Compound & Space group & System & Method & Remark & Result \\
\hline
Sr2Co0.25Ca0.75WO6 & P-1 & random alloy & r²SCAN+U & - & formation energy -2.9 eV per atom \\
Cd7ZnTe8 & F-43m & Zn vacancy (VZn), in the growth that favours it most & r²SCAN+rVV10 with HSE06 band edges & further charges may be stable & formation energy (charge +2, Fermi level at VBM) 1.57 eV; formation energy (charge +1, Fermi level at VBM) 2.46 eV; formation energy (charge 0, Fermi level at VBM) 1.93 eV; formation energy (charge -2, Fermi level at VBM) 2.49 eV \\
InSiSe3 & P-31m & (10-13) surface, ending in Se over Se, half a plane of Si, Se, In, Se and Se, from the bulk band edges & r²SCAN+rVV10 & - & electron affinity χ 4.8 eV \\
Lu6Ge4O17(1 0 -2) slab & P2/c & terminated by O over a half-occupied layer of O and Lu, from the bulk band edges & r2SCAN meta-GGA & - & electron affinity χ 2.8 eV \\